DFT results

* Ag₂CdO₄ (silver cadmium oxide) [I4₁/a]: r²SCAN elastic constant C11 184 GPa, elastic constant C12 85.9 GPa, elastic constant C13 89.1 GPa, elastic constant C33 216 GPa, elastic constant C44 45.4 GPa, elastic constant C66 37.6 GPa
* Cs₃Sc₂PuTe₆ (cesium scandium plutonium telluride) [C2/m]: r2SCAN+rVV10 a-axis electron effective mass 6.5 m_0, effective electron mass in the b direction 11 m_0
* ZrSi2-type HfGe₂: r²SCAN ⟨ε2^inter⟩ (800–2500 nm) 36
* CoRhP (cobalt rhodium phosphide) [P4/nmm]: r²SCAN interband contribution to ε2 at 0.5 eV 54, interband contribution to ε2 at 0.75 eV 37, interband contribution to ε2 at 1 eV 20, interband contribution to ε2 at 1.25 eV 12, interband contribution to ε2 at 1.5 eV 13, interband contribution to ε2 at 2 eV 18
* C₁₄H₁₅FN₂O₂S [P-1]: r2SCAN+rVV10 average QTAIM atomic volume of C 9.1 Å³, average QTAIM atomic volume of H 5.9 Å³, average QTAIM atomic volume of O 15.1 Å³, average QTAIM atomic volume of N 13.2 Å³, average QTAIM atomic volume of S 31.4 Å³, average QTAIM atomic volume of F 15.3 Å³
* Zr-Fe-Cu compound Zr₅Fe₄Cu [P4/mmm]: r²SCAN g(EF) 0.77 per eV per atom
* Sc6Mg7 [R-3m]: r²SCAN elastic constant C11 93.1 GPa, elastic constant C12 33.8 GPa, elastic constant C13 27.5 GPa, elastic constant C33 91.0 GPa, elastic constant C44 18.8 GPa, elastic constant C14 3.3 GPa
* CrMnB₄ (chromium manganese boride) [Immm]: r²SCAN size of the Mn NMR quadrupolar coupling CQ 23.5 MHz, maximum manganese nuclear quadrupole resonance (NQR) frequency 6.35 MHz, principal EFG component Vzz at the B site 0.82 ×10²¹ V/m², boron electric field gradient (EFG) asymmetry parameter 0.05, size of the B NMR quadrupolar coupling CQ 0.802 MHz, maximum boron nuclear quadrupole resonance (NQR) frequency 0.401 MHz
* AgK₂SbS₄ [Pnn2], 121Sb Mössbauer effect: r2SCAN+rVV10 Sb isomer shift relative to InSb 2.36 mm/s, e²qQ for Sb -0.86 mm/s, principal EFG component Vzz at the Sb site 1.97 ×10²¹ V/m², antimony electric field gradient (EFG) asymmetry parameter 0.65
* Y-Ru-Ag compound Y₄Ru₃Ag [P4/mmm]: r²SCAN principal EFG component Vzz at the Y site 1.98 ×10²¹ V/m², yttrium electric field gradient (EFG) asymmetry parameter 0.87, principal EFG component Vzz at the Ag site 0.77 ×10²¹ V/m², silver electric field gradient (EFG) asymmetry parameter 0.00
* CsRb3Cl4 [Cmmm]: r2SCAN+rVV10 shifted to the HSE06 gap n∞ 1.55, high-frequency dielectric constant 2.41, optical constant n at 589 nm 1.57, optical anisotropy Δn in the long-wavelength limit 0.000, birefringence (λ = 589 nm) 0.000, Abbe's number 50
* BaNb₂O₆ (barium niobium oxide) [Pmma]: r²SCAN n(Ba 5p) per atom summed over filled states 5.9, occupied Ba 5p band center relative to the valence band maximum -11.04 eV, n(Nb 4d) per atom summed over filled states 2.5, occupied Nb 4d band center relative to the valence band maximum -3.86 eV, n(O 2p) per atom summed over filled states 4.9, occupied O 2p band center relative to the valence band maximum -2.37 eV
* C₁₂H₁₁NO₃ [P-1]: r2SCAN+rVV10 ΔEf -0.25 eV atom⁻¹
* TlIO₄ [I4₁/a]: r²SCAN basal-plane hole effective mass 3.7 m_0, hole effective mass along the c axis 4.1 m_0
* Fe6BP2 [P-62m]: r²SCAN ρ 7.24 g/cm³
* Tl2CN2 [P-1]: r2SCAN+rVV10 electron m* at 13° relative to [111] 0.53 m_0, effective mass of electrons at an angle of 6° to the crystallographic a axis 0.70 m_0, electron m* at 30° relative to [110] 1.1 m_0
* Li-Rh-In compound LiRhIn₂ [Fm-3m]: r²SCAN bulk modulus K 104 GPa
* ScInO₃ (scandium indium oxide) [Pnma]: r²SCAN electron effective mass along [001] 0.42 m_0, a-axis electron effective mass 0.44 m_0, effective electron mass in the b direction 0.49 m_0
* Na₂InUCl₈ (sodium indium uranium chloride) [P2/m]: r2SCAN+U density-of-states mass of conduction electrons 0.53 m_0, effective density of states at the conduction band edge at 300 K 9.7e+18 per cm³, separation between the lowest conduction band and the next one of the same spin 1.68 eV, energy distance to the bottom of the conduction band of opposite spin 0.12 eV, hole DOS mass mdh 23 m_0, effective density of states in the valence band at 300 K 2.8e+21 per cm³
* CdIrF₆ (cadmium iridium fluoride) [R-3]: r²SCAN average net Bader charge per Cd atom 1.57 e, average net Bader charge per Ir atom 2.20 e, average net Bader charge per F atom -0.63 e
* RbZnI₃ (rubidium zinc iodide) [Cmc2₁]: r2SCAN+rVV10 energy separation between the two highest valence bands 0.00 eV
* Sr₂BiInSe₅ (strontium bismuth indium selenide) [Cmc2₁]: r2SCAN+rVV10 V/N 28.1 Å³/atom
* K5V3Cl12 [P-62m]: r²SCAN Curie temperature (Tc) 15 K, magnetic ordering temperature in the mean-field approximation 99 K, TCW 99 K, spin wave (SW) bandwidth WSW 39 meV
* Dy₂Na₃SbTe₆ [C2/m]: r2SCAN+rVV10 V/N 31.1 Å³/atom
* C₁₂H₁₈F₄O₆ [P2₁2₁2]: r2SCAN+rVV10 nearest-neighbour H–O distance 0.98 Å, nearest-neighbour C–H distance 1.09 Å, nearest-neighbour C–O distance 1.21 Å, nearest-neighbour C–F distance 1.36 Å
* La-Ni-Zn-Ga compound La₂Ni₂ZnGa₃ [Cmmm]: r²SCAN average QTAIM atomic volume of La 22.6 Å³, average QTAIM atomic volume of Ni 16.2 Å³, average QTAIM atomic volume of Zn 16.1 Å³, average QTAIM atomic volume of Ga 21.2 Å³
* Cu₂AuBr₈ (copper gold bromide) [C2/m]: r2SCAN+U+rVV10 n(Cu 3d) per atom summed over filled states 9.6, occupied Cu 3d band center relative to the valence band maximum -2.62 eV, n(Au 5d) per atom summed over filled states 9.2, occupied Au 5d band center relative to the valence band maximum -4.23 eV, n(Br 4p) per atom summed over filled states 5.3, occupied Br 4p band center relative to the valence band maximum -2.25 eV
* C₁₀H₁₆N₄O₈P₂ [P-1]: r2SCAN+SOC energy separation of the spin-split valence bands 0.00 meV, spin-splitting parameter α of the valence band 0.00 eV Å, SOC-induced conduction-band spin splitting 0.00 meV, linear spin-splitting coefficient of the conduction band 0.00 eV Å
* Y₂AuSb₄ (yttrium gold antimonide) [P-4m2]: r2SCAN+rVV10 principal EFG component Vzz at the Y site 0.55 ×10²¹ V/m², yttrium electric field gradient (EFG) asymmetry parameter 0.63
* PrCuGe₂ (praseodymium copper germanide) [Cmcm]: r²SCAN bulk modulus K 92 GPa
* C₂₀H₂₄As₂Cl₂O₄S₄ [P-1]: r2SCAN+rVV10 shifted to the HSE06 gap n(589 nm) at 14° from c 1.89, refractive index for 589 nm light polarised at an angle of 32° to the b-axis 1.93, refractive index at 589 nm for light polarized at 44° to a 2.08
* Zr-Bi compound Zr₂Bi [I4/mmm]: r²SCAN reflectance at a wavelength of 450 nm 41 %, reflectance at a wavelength of 550 nm 45 %, reflectance at a wavelength of 633 nm 50 %, reflectance at a wavelength of 650 nm 52 %